compound & case & theory & remark & result \\
\hline
clean rutile SnO$_2$(110) surface & etch step SF4(g) → F (on 1 Sn) + SF3 (on 1 O) (SF4 breaking its S-F bond), 1.29 nm² cell & r²SCAN+rVV10 & not checked against measurements; sensitive to the slab's thickness & energy change on forming the product from the separated reactants -2.10 eV \\
Ir(100) surface reaction cyclo[C(CO)CHCHCHCH](ad) → cyclo[CCHCHCHCH](ad) + CO(ad) & - & RPBE//rev-vdW-DF2 & not checked against measurements & reaction energy at infinite separation of the adsorbed species -0.59 eV \\
Ge(100)-(2×1):I with one I on each dimer atom & etch step (*Ge)2(*GeI)GeI + H(g) → Ge-H-Ge, with the radical bridging the two atoms whose bond has parted (H• breaking the Ge-Ge dimer bond), 1.28 nm² cell & HSE06-D3(BJ)//r²SCAN+rVV10 & not checked against measurements; other bonds change too; the product isn't quite the equation's & minimum ΔE$_{rxn}$ over the sites sampled (separated reactants → product) -1.08 eV \\
reaction Ni(dmap)* → Ni* + dmap* on Al-terminated Ni2Al3(10-11) & dmap: 1-dimethylamino-2-propoxide & optB88-vdW//rev-vdW-DF2 & this method puts whole depositions too far uphill & reaction energy at infinite separation of the adsorbed species 0.18 eV \\
α-cristobalite SiO2(101) with 4.9 single silanols per nm² & reaction Zn-O-H* + TiCl4 → Zn-O-TiCl3* + HCl (next cycle's ligand exchange; following O-H* + ZnMe2 → O-ZnMe* + CH4 and then O-ZnMe* + H2O → O-Zn(OH)* + CH4; the grafted Zn is bonded to one O and one OH of the surface), 1.63 nm² cell & RPBE//r²SCAN+rVV10 & not checked against measurements; other bonds change too & energy of reaction ΔE$_r$ (reactants and products both separated) -0.09 eV; pre-desorption reaction energy E$_{rxn}$ (vs. separated reactants) 0.19 eV; desorption energy of the gas-phase product -0.29 eV \\
reaction Al(CH$_3$)$_2$I* → Al(CH$_3$)$_2$* + I* on Al-terminated D023-ZrAl$_3$(110) & - & rev-vdW-DF2 & this method puts whole depositions too far uphill & reaction energy at infinite separation of the adsorbed species -0.23 eV \\
dissociation of adsorbed SiCl$_2$OCH$_3$ into adsorbed CH$_3$O and SiCl$_2$ on Si-terminated ZrSi$_2$(021) (lattice parameters c < a < b) & - & optB88-vdW//rev-vdW-DF2 & not checked against measurements & reaction energy at infinite separation of the adsorbed species -0.10 eV \\
SiCl$_3$I* dissociation to SiCl$_3$* and I* on C54-phase TiSi$_2$(131) with mixed Si/Ti termination (indexed with a < b < c) & - & rev-vdW-DF2 & not checked against measurements; an adsorbate has partly split & reaction energy at infinite separation of the adsorbed species -1.26 eV \\
the reaction Hf(NH3)Cl4* → HfCl4* + NH3* on Hf/N-terminated HfN(100) & - & RPBE//rev-vdW-DF2 & this method puts whole depositions too far uphill & reaction energy at infinite separation of the adsorbed species 0.19 eV \\
reaction Ni(EtCp)2* → Ni(cyclo[C(CHCH3)CHCHCHCH])(EtCp)* + H* on Al-terminated NiAl(100) & - & r²SCAN+rVV10//rev-vdW-DF2 & this method puts whole depositions too far uphill; a bond is so stretched that an adsorbate may be little more than its pieces & reaction energy at infinite separation of the adsorbed species -3.27 eV \\
the reaction CHCHCHCHC* → CHCCHCHC* + H* on Al/Cu-terminated η2-CuAl(001) (axes b < c < a) & - & r²SCAN+rVV10//rev-vdW-DF2 & not checked against measurements & reaction energy at infinite separation of the adsorbed species 0.47 eV \\
the reaction CCHCHCHCO* → CCHCHCHC* + O* on Pt(111) & - & RPBE//rev-vdW-DF2 & not checked against measurements & reaction energy at infinite separation of the adsorbed species 0.70 eV \\
the reaction Al(hfac)Cl2* → AlCl2* + hfac* on Al/Cu-terminated θ-CuAl2(101) & hfac: hexafluoroacetylacetonate & r²SCAN+rVV10//rev-vdW-DF2 & this method puts whole depositions too far uphill; the surface itself rearranges & reaction energy at infinite separation of the adsorbed species 0.28 eV \\
splitting of CH$_2$OH* into CH$_2$* + OH* on the mixed cobalt/silicon-terminated CoSi$_2$(110) surface & - & r²SCAN+rVV10//rev-vdW-DF2 & not checked against measurements & reaction energy at infinite separation of the adsorbed species -1.60 eV \\
AlN(10-10) clean surface & reaction Ga(CH3)3(g) → Ga(CH3)2* + CH3* (dissociative adsorption; Ga(CH3)2 goes to the N atom and CH3 to the Al atom) at two top atoms that face each other across a trough (bare Al and bare N), 1.23 nm² cell & rev-vdW-DF2//r²SCAN+rVV10 & not checked against measurements & E(product) − E(separated reactants) -2.22 eV \\
PF* + * → F* + P* on Rh(100), with * a surface site & - & r²SCAN+rVV10//rev-vdW-DF2 & not checked against measurements & reaction energy at infinite separation of the adsorbed species 0.34 eV \\